Simulation summary

Task: estimate the r2SCAN meta-GGA result for tetragonal KEuCo2O6 [P4/mmm].
Answer: mass density 6.31 g/cm³, cohesive energy of the solid 4.63 eV/atom and DOS at E_F 0.48 per eV per atom

Q: What does r2SCAN+rVV10 give for monoclinic LaMoBO6 [P21]?
A: The mass density is 4.97 g/cm³, the E_compound − E_competing phases is 4 meV atom⁻¹ and the cohesive energy of the solid is 6.60 eV/atom.

Q: What does r2SCAN+U give for CsFe2O4 [P-1]?
A: The mass density is 4.75 g/cm³ and the E_compound − E_competing phases is 76 meV atom⁻¹.

Task: estimate the r2SCAN meta-GGA result for rhombohedral CaNiF6 [R-3m].
Answer: mass density 3.94 g/cm³, E_compound − E_competing phases 17 meV atom⁻¹ and cohesive energy of the solid 4.17 eV/atom

Task: estimate the DFT (PBE) result for orthorhombic NaGd2F7 [Immm].
Answer: mass density 5.83 g/cm³, E_compound − E_competing phases 63 meV atom⁻¹ and cohesive energy of the solid 5.39 eV/atom

Task: estimate the r2SCAN meta-GGA result for TlNbF6 [R-3m].
Answer: mass density 5.06 g/cm³, E_compound − E_competing phases -40 meV atom⁻¹ and cohesive energy of the solid 4.82 eV/atom

Q: What does r2SCAN meta-GGA give for hexagonal LiMo3C2O2 [P63/mmc]?
A: The mass density is 7.48 g/cm³, the E_compound − E_competing phases is -30 meV atom⁻¹, the cohesive energy of the solid is 6.07 eV/atom and the DOS at E_F is 0.15 per eV per atom.

Task: estimate the r2SCAN+U result for cubic MnPdF6 [Fm-3m].
Answer: mass density 3.77 g/cm³ and E_compound − E_competing phases 36 meV atom⁻¹